We ran GGA-PBE on rhombohedral BiFeO3 in R3c (at 6 GPa) and found that its lattice parameter a is 5.566 angstrom, its unit-cell edge length c is 13.59 angstrom, its volumetric mass density is 8.548 g cm⁻³, its avg. NN distance r_NN is 2.026 angstrom, its shortest Fe nearest-neighbour distance is 1.953 angstrom and its longest Fe–X distance (X = first-shell neighbor) is 2.105 angstrom. Measurements on BiFeO3 (R3c) at ambient pressure find a density of 8.38 g/cm³ (bulk). Measurements on BiFeO3 (rhombohedrally distorted perovskite, R3c) at ambient pressure find a = 5.578, c = 13.868 Å (hexagonal setting).
We ran GGA-PBE on TaMo2C3 in P-6m2 (-1.6% uniaxial strain along [0001]) and found that its volume per atom is 11 Å³ per atom.